r2SCAN+rVV10 shifted to the HSE06 gap gives CsBeBr3 (C2/m) an onset of direct absorption at 1 per μm of 6.31 eV, a computed onset above band gap of 0.15 eV, an onset of direct absorption at 10 per μm of 6.76 eV, a direct absorption at 589 nm of 0.00 per μm and an efficiency of an ideal solar cell 0.5 μm thick by direct absorption of 0.0 %.